Simulation summary

formula & space group & system & method & result \\
\hline
PbSn$_{4}$S$_{5}$ & I4/mmm, tetragonal & -0.75% biaxial strain in the (001) plane & PBEsol & average volume per atom 23.8 A^3/atom \\
SnGeSTe & R3m, rhombohedral & -2.4% biaxial strain in the (0001) plane & PBEsol & (0001) out-of-plane strain 2.748 % \\
KBaTiNbO$_{6}$ & F$\bar{4}$3m, cubic & - & r2SCAN & conduction-band effective mass 0.52 mₑ \\
CoPt2Fe & R-3m & - & PET-OMat-S (machine-learned potential) & bulk elastic modulus 181 GPa \\